{"formula": "CoIr2S5", "sg": "P2_1/m", "case": "no spin", "xc": "r2SCAN+rVV10", "ρ_calc [g/cm³]": 7.86, "E_coh [eV atom⁻¹]": 4.90, "DOS at the Fermi level [per eV per atom]": 0.464}
{"formula": "BaYZrPdAu", "sg": "Pmmn", "xc": "r²SCAN", "ρ_calc [g/cm³]": 7.50, "signed distance to the hull of all other phases (positive above) [meV per atom]": 55, "E_coh [eV atom⁻¹]": 4.51, "DOS at the Fermi level [per eV per atom]": 0.73}
{"formula": "tetragonal pentatungsten trisilicide", "measured": "density 14.56 g/cm³ (W5Si3-type, D8m, X-ray)", "xc": "r²SCAN", "ρ_calc [g/cm³]": 14.58, "signed distance to the hull of all other phases (positive above) [meV per atom]": 20, "E_coh [eV atom⁻¹]": 6.89, "DOS at the Fermi level [per eV per atom]": 0.46}
{"formula": "Pt2O2(SeO3)", "sg": "Cmcm", "xc": "r2SCAN+rVV10", "ρ_calc [g/cm³]": 8.52, "signed distance to the hull of all other phases (positive above) [meV per atom]": 79, "E_coh [eV atom⁻¹]": 4.26}
{"formula": "NiBSb2", "sg": "Cmmm", "xc": "r2SCAN+rVV10", "ρ_calc [g/cm³]": 7.16, "E_coh [eV atom⁻¹]": 4.26, "DOS at the Fermi level [per eV per atom]": 0.40}
{"formula": "Co2Ga2Al", "sg": "P-3m1", "xc": "r²SCAN", "ρ_calc [g/cm³]": 7.05, "signed distance to the hull of all other phases (positive above) [meV per atom]": 112, "E_coh [eV atom⁻¹]": 3.97, "DOS at the Fermi level [per eV per atom]": 0.69}
{"formula": "Ti3Ta2N4", "sg": "P-3m1", "xc": "r²SCAN", "ρ_calc [g/cm³]": 9.62, "signed distance to the hull of all other phases (positive above) [meV per atom]": 30, "DOS at the Fermi level [per eV per atom]": 0.42}
{"formula": "Nb4BN2", "sg": "Cmcm", "xc": "r²SCAN", "ρ_calc [g/cm³]": 7.97, "signed distance to the hull of all other phases (positive above) [meV per atom]": 123, "E_coh [eV atom⁻¹]": 6.88, "DOS at the Fermi level [per eV per atom]": 0.45}
{"formula": "Mg2MoO5", "sg": "P-1", "xc": "r2SCAN+U", "ρ_calc [g/cm³]": 4.28}
{"formula": "Mn2AlO2F3", "sg": "P2_1", "xc": "r2SCAN+U", "ρ_calc [g/cm³]": 3.91, "signed distance to the hull of all other phases (positive above) [meV per atom]": 46}
{"formula": "ScZr3N5", "sg": "C2/m", "xc": "r2SCAN+rVV10", "ρ_calc [g/cm³]": 5.98, "signed distance to the hull of all other phases (positive above) [meV per atom]": 23, "E_coh [eV atom⁻¹]": 7.07}
{"formula": "NiSi2O5", "sg": "C2/c", "xc": "r2SCAN+U", "ρ_calc [g/cm³]": 3.35, "signed distance to the hull of all other phases (positive above) [meV per atom]": 65}
{"formula": "FeV2S4", "sg": "C2/m", "xc": "r²SCAN", "ρ_calc [g/cm³]": 4.08, "signed distance to the hull of all other phases (positive above) [meV per atom]": 27, "E_coh [eV atom⁻¹]": 4.70, "DOS at the Fermi level [per eV per atom]": 0.11}
{"formula": "La2CoBi4", "sg": "P-4m2", "xc": "r²SCAN", "ρ_calc [g/cm³]": 9.20, "signed distance to the hull of all other phases (positive above) [meV per atom]": 93, "E_coh [eV atom⁻¹]": 3.76, "DOS at the Fermi level [per eV per atom]": 0.41}
{"formula": "SrBiNbO5", "sg": "Cm", "xc": "r²SCAN", "ρ_calc [g/cm³]": 6.81, "signed distance to the hull of all other phases (positive above) [meV per atom]": 25, "E_coh [eV atom⁻¹]": 5.67}
{"formula": "TiSi2N4", "sg": "C2/m", "xc": "r²SCAN", "ρ_calc [g/cm³]": 3.26, "signed distance to the hull of all other phases (positive above) [meV per atom]": 105, "E_coh [eV atom⁻¹]": 6.06}
{"formula": "RuVO4", "sg": "I4_1md", "xc": "r2SCAN+U", "ρ_calc [g/cm³]": 5.85, "signed distance to the hull of all other phases (positive above) [meV per atom]": 22, "DOS at the Fermi level [per eV per atom]": 0.23}
{"formula": "scandium vanadate", "sg": "P2/c", "measured": "ScVO4 (I41/amd): density 3600 kg/m³", "xc": "r²SCAN", "ρ_calc [g/cm³]": 4.34, "E_coh [eV atom⁻¹]": 6.41}
{"formula": "Cs3Ag3Bi2", "sg": "I-43m", "xc": "r²SCAN", "ρ_calc [g/cm³]": 5.97, "signed distance to the hull of all other phases (positive above) [meV per atom]": 152, "E_coh [eV atom⁻¹]": 2.10}
{"formula": "TcSi3", "sg": "Cmce", "xc": "r²SCAN", "ρ_calc [g/cm³]": 4.87, "E_coh [eV atom⁻¹]": 5.11, "DOS at the Fermi level [per eV per atom]": 0.47}
{"formula": "GaSi5", "sg": "P-3m1", "xc": "r²SCAN", "ρ_calc [g/cm³]": 2.81, "signed distance to the hull of all other phases (positive above) [meV per atom]": 40, "E_coh [eV atom⁻¹]": 4.32, "DOS at the Fermi level [per eV per atom]": 0.11}
{"formula": "SrMnO2(SO4)", "sg": "P-1", "xc": "r2SCAN+U", "ρ_calc [g/cm³]": 3.91, "signed distance to the hull of all other phases (positive above) [meV per atom]": 99}
{"formula": "GeW2S6", "sg": "P-1", "xc": "r2SCAN+rVV10", "ρ_calc [g/cm³]": 5.23, "signed distance to the hull of all other phases (positive above) [meV per atom]": 33, "E_coh [eV atom⁻¹]": 5.08}
{"formula": "Hf2Ag3B3", "sg": "Cmcm", "xc": "r²SCAN", "ρ_calc [g/cm³]": 11.01, "signed distance to the hull of all other phases (positive above) [meV per atom]": 22, "DOS at the Fermi level [per eV per atom]": 0.19}
{"formula": "Mn3Co4Pt", "sg": "P-6m2", "case": "no spin", "xc": "r²SCAN", "ρ_calc [g/cm³]": 11.43, "E_coh [eV atom⁻¹]": 3.90, "DOS at the Fermi level [per eV per atom]": 1.704}
{"formula": "SrCuMn2O5", "sg": "P21/m", "xc": "r2SCAN+U", "ρ_calc [g/cm³]": 5.54, "signed distance to the hull of all other phases (positive above) [meV per atom]": 60}
{"formula": "Sn3Ge2", "sg": "I-4", "xc": "r²SCAN", "ρ_calc [g/cm³]": 5.55, "signed distance to the hull of all other phases (positive above) [meV per atom]": 33, "E_coh [eV atom⁻¹]": 3.48, "DOS at the Fermi level [per eV per atom]": 0.01}
{"formula": "CaRuO4", "sg": "P-1", "xc": "r²SCAN", "ρ_calc [g/cm³]": 4.45, "E_coh [eV atom⁻¹]": 5.10}
{"formula": "HfWO4", "sg": "I-4m2", "xc": "r²SCAN", "ρ_calc [g/cm³]": 8.90, "signed distance to the hull of all other phases (positive above) [meV per atom]": 249, "E_coh [eV atom⁻¹]": 6.99, "DOS at the Fermi level [per eV per atom]": 0.15}
{"formula": "K3Cu2O5", "sg": "Cmmm", "xc": "r2SCAN+U", "ρ_calc [g/cm³]": 2.95, "signed distance to the hull of all other phases (positive above) [meV per atom]": 151}
{"formula": "HfCo2Bi", "sg": "P3", "xc": "r2SCAN+rVV10", "ρ_calc [g/cm³]": 12.11, "signed distance to the hull of all other phases (positive above) [meV per atom]": 98, "E_coh [eV atom⁻¹]": 4.96, "DOS at the Fermi level [per eV per atom]": 0.31}
{"formula": "Sr2InAlO5", "sg": "Pbcm", "xc": "r²SCAN", "ρ_calc [g/cm³]": 5.16, "signed distance to the hull of all other phases (positive above) [meV per atom]": 12, "E_coh [eV atom⁻¹]": 5.47}